Computed values

Calculations on 6-atom Pd cluster on CH<sub>3</sub>-covered Si(111) with full coverage of one CH<sub>3</sub> on each top-layer Si atom (most stable configuration found, no reaction with the surface) with GGA-PBEsol (remark: the same calculation in r2SCAN+rVV10 missed its lab check; may include a change of the surface itself; an atom lies within the surface; rests on an intact structure that is metastable against reacting with the surface) yield an energy per atom relative to the bulk metal of 1.80 eV, a binding energy per atom against free atoms (positive if bound) of 2.64 eV and an energy to split into adsorbed clusters of 3 and 3 atoms of 2.72 eV.